{"compound": "HfTi3SiC2", "space_group": "Cmcm, orthorhombic", "method": "MACE-MPA-0 (machine-learned potential)", "ΔEf [eV per atom]": -0.81}
{"compound": "Na8Mo2N4SO3", "space_group": "P1", "system": "at 7.5 GPa", "method": "MACE-MPA-0 (machine-learned potential)", "cell volume per atom [Å³ per atom]": 14.6}
{"compound": "ordered InP0.5As0.5", "space_group": "P-3m1, trigonal", "system": "P-3m1 order with 25% unlike pairs", "method": "SCAN", "N(E) within ~0.4 eV of EF [states/eV per atom]": 0.345}
{"compound": "K2LiScBr6", "space_group": "I4/m", "system": "+1.5% biaxial strain in the (001) plane", "method": "PET-OMat-S (machine-learned potential)", "cell volume per atom [Å³ per atom]": 31.1}
{"compound": "thiourea (CH4N2S) phase VI", "space_group": "Pnma, orthorhombic", "system": "at 2 GPa", "method": "rVV10", "cell volume per atom [Å³ per atom]": 9.5}
{"compound": "Mg3Hg4Se7", "space_group": "R3m, rhombohedral", "system": "R3m order with 14% unlike pairs", "method": "OFR2", "remark": "doubtful: it includes the strain energy of another functional's geometry", "ΔEf [eV per atom]": -0.68}
{"compound": "Ba2Li2HfS5", "space_group": "C2/m, monoclinic", "method": "PET-MAD-S 1.6 (machine-learned potential)", "remark": "without LO-TO splitting", "highest phonon wavenumber at q = 0 (without LO–TO splitting) [cm-1]": 462}
{"compound": "rock-salt NpP", "method": "MACE-MPA-0 (machine-learned potential)", "ΔEf [eV per atom]": -0.90}
{"compound": "Sr2ScCuO6", "space_group": "Fm-3m, cubic", "method": "MACE-MPA-0 (machine-learned potential)", "remark": "without LO-TO splitting", "highest phonon wavenumber at q = 0 (without LO–TO splitting) [cm-1]": 633}
{"compound": "Y3SiN", "space_group": "Cmcm", "method": "r²SCAN", "N(E) within ~0.2 eV of EF [states/eV per atom]": 0.831}
{"compound": "W2MoS4Te2", "space_group": "Cm", "system": "+1% uniaxial strain along [010]", "method": "r2SCAN+D3(BJ)", "conduction-band effective mass [mₑ]": 0.68}
{"compound": "LuAgMo2O8", "space_group": "P-3m1, trigonal", "system": "at 5 GPa", "method": "HSE06", "change in cell volume [%]": -8.182}